Simulation summary

[HSE06] rhombohedral NaBiZr2O6 [R3], Sn(Bi), 1 out of 4: energy of substitution = 0.5 eV